Simulation summary

| Crystal | Functional | Breaking Si-Br bond distance at the TS [Å] | abs(ν_imag) at the TS, rigid slab [cm^-1] | q_Bader(ads) at the TS [e] | ZPE correction to Ea,fwd [eV] |
|---|---|---|---|---|---|
| breakup of surface-bound SiBrCl₂ into an adsorbed SiCl₂ fragment and one bromine adatom on the scandium/silicon-terminated (010) face of ScSi (c the shortest axis, b the longest) | rev-vdW-DF2 | 3.90 | 38 | -1.30 | 0.00 |